At the GGA-PBEsol level, Cu2B2S3Se (No. 5) (+2% isotropic strain within the (001) plane) shows a calculated direct gap Eg,dir of 1.500 eV.